Compound & Symmetry & Functional & Remark & K/G & Longitudinal wave velocity [km s⁻¹] & Transverse wave speed c$_T$ [km s⁻¹] & Average speed of sound [km s⁻¹] & Debye temperature θ$_D$ [K] & Minimum phonon thermal conductivity [W/(m·K)] \\
\hline
CaP$_3$ (calcium triphosphide) & P$\bar{1}$, No. 2 & r2SCAN & metallic, and in good metals electrons carry most of the heat & 1.69 & 6.01 & 3.45 & 3.84 & 419 & 0.97 \\